Compound, Case, Theory, DOS near EF (about ±0.2 eV) [states/eV per atom]
WC-type NNb(11-20), film thickness 5.9 Å, PBE, 0.624